Calculated properties

PtSi (Pnma), off-center O on Pt's site | r2SCAN meta-GGA (remark: not checked against measurements; the crystal distorts easily, so it may depend on the cell) | defect formation energy relative to the lowest-energy O site at the Pt-rich limit where a native defect becomes spontaneous: 0.00 eV | defect formation energy relative to the lowest-energy O site at the Si-rich limit where a native defect becomes spontaneous: 0.00 eV | formation energy relative to the most stable O site, at the midpoint of the chemical potential range: 0.00 eV